First-principles data

TiTaMoAl(110) [P4mm, No. 99], film 4.6 angstroms in thickness
functional: r²SCAN
surface energy: 2.3 J/m²

NpI₃ (neptunium triiodide) [Cmcm, No. 63], two-dimensional crystal, 3L
functional: r2SCAN+D3(BJ)
cleavage energy: 0.3 J/m²